Q: What does HSE06 give for V5S8 (C2/m) (+0.5% (100) biaxial strain)?
A: The calculated energy gap is 0.83 eV.